1. CoCs₂Pd₂S₄ [Fmmm, orthorhombic]: r2SCAN+rVV10 formation energy per atom -0.92 eV atom⁻¹
2. δ-WN [P-6m2]: DFT (PBEsol) near-Fermi-level density of states (DOS, window half-width ≈ 0.4 eV) 0.524 states/eV per atom, isotropic shear modulus μ (Hill approximation) 172.2 GPa, polycrystalline Young's modulus (Hill) 452.8 GPa, second-order elastic constant C11 670.8 GPa, second-order elastic constant C12 225.3 GPa, second-order elastic constant C13 285.7 GPa; vs experimental value: WN (phase not stated): Young's modulus = 390 GPa (single crystal)
3. InS₃Sb [Cmc2₁, orthorhombic], +2.4% [010] uniaxial strain: r2SCAN+D3(BJ)-ATM mean atomic volume 24.4 Å³/atom
4. MgPdPtSi [Pmmm, orthorhombic]: mBEEF near-Fermi-level density of states (DOS, window half-width ≈ 0.2 eV) 0.386 states/eV per atom, Fermi velocity averaged over the Fermi surface 7.233 10⁵ m/s
5. N₄V₂Zn [Fd-3m, cubic], fixed ZnTa₂N₄ cell: MACE-MPA-0 (machine-learned potential) softest optical mode frequency at q = 0 (negative if unstable) -301.4 cm^-1
6. Sc2InN3 [Immm], at 10 GPa: B3PW91 calculated minimum direct energy gap 3.224 eV
7. HfN₄Zr₂ [Cm, monoclinic]: DFT-LDA (remark: doubtful: it includes the strain energy of another functional's geometry) ΔH_mix relative to Hf₃N₄ (C2/m) and Zr₃N₄ (C2/m) 2.336 meV/atom
8. Ag₂Al₄CuIr [P3m1, trigonal], -1.6% [11-20] uniaxial strain: hybrid DFT (HSE06) mean atomic volume 15.7 Å³/atom
9. AlGa₂N₄Sc [P-4m2, tetragonal], (110)-plane biaxial strain: -3%, cell clamped out of plane: PBE0 calculated VBM–CBM gap 4.54 eV
10. AlAsLaP [R3m, rhombohedral]: DFT (PBEsol) mean atomic volume 28.4 Å³/atom
11. InO₆SbTe [P312, trigonal]: DFT-LDA (remark: doubtful: it relaxed to a cell whose proportions differ from the given one's by over 8%) formation energy per atom -1.32 eV atom⁻¹
12. Ca₆Cd₃In₂Mg [I4mm, tetragonal], fixed Ca₆MgCd₃Al₂ cell: DFT (PBEsol) softest optical mode frequency at q = 0 (negative if unstable) 36.28 cm^-1
13. O₂SbY₂ [I4/mmm, tetragonal]: hybrid DFT (HSE06) mean atomic volume 19.5 Å³/atom
14. IrNb₃Pt₂ [P4/mmm, tetragonal]: DFT (r2SCAN) near-Fermi-level density of states (DOS, window half-width ≈ 0.2 eV) 0.632 states/eV per atom
15. PtSSe₃Te₂Zr₂ [Cm, monoclinic]: PET-OMat-S+D3(BJ) (machine-learned potential) B_0 35 GPa
16. IrMo₂Rh [I4/mmm, tetragonal]: DFT (PBEsol) softest optical mode frequency at q = 0 (negative if unstable) 145.7 cm^-1, basal-plane ρ_e-ph at room temperature 6.559 micro-ohm cm, ρ_c (phonon-limited, 300 K) 6.977 micro-ohm cm, λ_e-ph 0.349, electronic mean free path ℓ at room temperature 13.28 nm
17. SrLa2Se4 [Fd-3m]: DFT (r2SCAN) (remark: without LO-TO splitting) highest optical phonon frequency at Γ 183 cm^-1
18. ordered MgSe₀.₂Te₀.₈ [I-4m2, tetragonal], under biaxial strain of -3% in the (001) plane: PBEsol+SOC E(ε) − E(0) 6.539 meV/atom, average in-plane stress (tensile positive) -1.137 GPa
19. AgPd₂Sn [P4/mmm, tetragonal], fixed Au₂AgSn cell: DFT (PBEsol) near-Fermi-level density of states (DOS, window half-width ≈ 0.2 eV) 0.423 states/eV per atom, Drude plasma energy ħω_p averaged over directions 5.792 eV, bare in-plane plasma frequency ω_p,ab 6.413 eV, c-axis unscreened plasma energy 4.288 eV, orientation-averaged ρλ product 11.61 10⁻¹⁶ Ω m², ρλ perpendicular to the c-axis 9.574 10⁻¹⁶ Ω m²
20. Be2SbN3 [Cmc21]: DFT (r2SCAN) hole conductivity effective mass (directional harmonic mean) 0.615 m_e, isotropic shear modulus μ (Hill approximation) 123.3 GPa, polycrystalline Young's modulus (Hill) 299.2 GPa, isotropic Poisson ratio (VRH) 0.213, polycrystalline longitudinal elastic wave velocity v_l 8.079 km/s
21. AsB₅N₂P₂ [I-4m2, tetragonal], -2% [001] uniaxial strain: hybrid DFT (HSE06) calculated VBM–CBM gap 0.97 eV
22. Ge₂HfO₈Zr [Cm, monoclinic]: vdW-DF3-opt1 mean atomic volume 12.3 Å³/atom
23. Al₃PtTi₂ [Cmmm, orthorhombic]: DFT-LDA formation energy per atom -0.68 eV atom⁻¹
24. MgNi₅ [Cmmm, orthorhombic]: optB88-vdW calculated VBM–CBM gap 0.00 eV
25. AlAsGa₂P₂ [I-4m2, tetragonal], under biaxial strain of -1.5% in the (001) plane: r2SCAN-L E(ε) − E(0) 5.273 meV/atom, average in-plane stress (tensile positive) -2.030 GPa
26. S₃SeTeZn₅ [R3m, rhombohedral], under biaxial strain of +3% in the (10-10) plane: DFT-LDA mean atomic volume 21.7 Å³/atom
27. Ca₃CuSn₂ [P4/mmm, tetragonal]: DFT (PBEsol) mean atomic volume 25.0 Å³/atom
28. Ga₇P₄Sb₃ [R3m, rhombohedral]: DFT-LDA (remark: doubtful: it includes the strain energy of another functional's geometry) formation energy per atom -0.20 eV atom⁻¹
29. In2GaAlP4 [Cm], -2.4% biaxial strain in the (100) plane: GFN1-xTB (tight binding) E(ε) − E(0) 12.21 meV/atom, average in-plane stress (tensile positive) -3.514 GPa
30. Al₂BiLaO₆ [I4mm, tetragonal]: MACE-MPA-0 (machine-learned potential) maximum zone-centre vibrational frequency of the computational cell 739.3 cm^-1
31. Pb2HgSnS4 [Pmm2]: DFT (r2SCAN) unit-cell edge length a 4.093 Å, b 5.877 Å, unit-cell edge length c 8.213 Å, density ρ 7.245 g/cm3, nearest-neighbor distance averaged over all atoms 2.835 Å, avg. distance from Pb to its 6 NNs 2.961 Å
32. LaO₈TaTi₂ [I-4m2, tetragonal]: PET-OMat-S+D3(BJ) (machine-learned potential) mean atomic volume 13.2 Å³/atom